ordered Ca2AgIn0.5Ga0.5 (space group R-3m), Hg_Ga defect, site fraction 1/4 by optPBE-vdW (remark: doubtful: it includes the strain energy of another functional's geometry) => energy of substitution -0.19 eV